1. F2LaTe2Y (#10): LDA hole conductivity effective mass (directional harmonic mean) 0.336 m0
2. La2O6Sr3 (#139): TASK (remark: doubtful) hole conductivity effective mass (directional harmonic mean) 1.524 m0
3. K2O6OsSr (#225): HSE06 (remark: doubtful) hole conductivity effective mass (directional harmonic mean) 2.817 m0
4. Cd3Mg2SeTe4 (#160): PBEsol hole conductivity effective mass (directional harmonic mean) 0.246 m0, Hill-averaged shear modulus GH 13.22 GPa, Young's modulus (Voigt–Reuss–Hill average) 35.77 GPa, elastic stiffness coefficient c11 62.15 GPa, elastic stiffness coefficient c12 31.68 GPa
5. Na2ScBO4 (I-4): PBEsol hole conductivity effective mass (directional harmonic mean) 4.752 m0, Hill-averaged shear modulus GH 33.97 GPa, Young's modulus (Voigt–Reuss–Hill average) 89.51 GPa, elastic stiffness coefficient c11 155.9 GPa, elastic stiffness coefficient c12 44.99 GPa
6. ZnZrO3 (R3c): r2SCAN (remark: doubtful) hole conductivity effective mass (directional harmonic mean) 2.998 m0
7. BGaNP (#156): BLYP hole conductivity effective mass (directional harmonic mean) 0.381 m0
8. MgCd2ZnS4 (P3m1): r2SCAN hole conductivity effective mass (directional harmonic mean) 0.568 m0